trigonal W$_2$V$_2$Se$_3$Te$_5$ [P3m1] was studied in MACE-MPA-0 (machine-learned potential) (remark: doubtful: it includes the strain energy of another functional's geometry), where its formation energy equals -0.35 eV/atom.
Within r²SCAN, trigonal CaCu$_2$Se$_2$ [P-3m1] is found to have a formation energy of -0.98 eV/atom.
Within WC, CoCu3Al6 [P3m1] (remark: doubtful: it includes the strain energy of another functional's geometry) is found to have a formation energy of -0.32 eV/atom.
MgMnTeO6 [P312] was studied in GGA-PBEsol (remark: not the ground state), where its formation energy equals -1.76 eV/atom.
Within r²SCAN, tetragonal La$_2$RhCd$_4$Ge$_2$ [I4/mmm] is found to have a formation energy of -0.49 eV/atom.
Within rMS-RPBEl, orthorhombic Nb$_3$Al$_4$ [Immm] is found to have a formation energy of -0.24 eV/atom.
A two-dimensional crystal of As$_5$P was studied in WC (remark: doubtful: it includes the strain energy of another functional's geometry), where its formation energy equals 0.13 eV/atom.
orthorhombic InGa$_4$P$_2$Bi$_3$ [Imm2] was studied in PET-MAD-S 1.6 (machine-learned potential), where its formation energy equals -0.12 eV/atom.
Within r2SCAN+D3(BJ), SnSeTe [P21/m] is found to have a formation energy of -0.26 eV/atom.
Within HSE06, orthorhombic NbCo$_6$Cu$_5$ [Cmmm] (remark: doubtful: it relaxed to a cell whose proportions differ from the given one's by over 8%) is found to have a formation energy of 0.00 eV/atom.
Within r²SCAN, monoclinic ZrNiSi$_3$ [P2/m] is found to have a formation energy of -0.63 eV/atom.
Within PET-OMAD-S+D3(BJ) (machine-learned potential), rhombohedral ordered Sn$_{0.25}$Ge$_{0.75}$P [R-3m] is found to have a formation energy of 0.05 eV/atom.